Calculated properties

We ran LAK on r2SCAN geometries on a Zn atom (bonded to 4 O; 3.90 Å from the defect) at interstitial H (charge -1; as H on metal; nearest metals Zn at 1.7 Å, In at 2.0 Å, In at 2.8 Å, In at 3.0 Å and Zn at 3.1 Å) in amorphous multicomponent oxide with In, Ga and Zn cations in a mole ratio of 5:1:6 (remark: such values missed their lab check; a learned potential made the glass; usually not the lowest form at this charge) and found that its C_Q(⁶⁷Zn) is 9.5 MHz.